According to r²SCAN molecular dynamics, the recoil ejection of SiH from the surface of 4H-SiC(0001) (H-covered, one H atop each uppermost Si) (kick 25° from the outward normal at a random open azimuth to the group SiH as a whole, which has 3 Si-C bonds to the surface and whose Si lies 1.49 Å below the highest atom, 0.98 nm² cell at 0 K, one trajectory after a recoil of 14.91 eV) has an outward normal displacement Δz of SiH at 83.75 fs of 3.52 angstrom and an outward normal displacement Δz of SiH at 103.76 fs of 4.00 angstrom.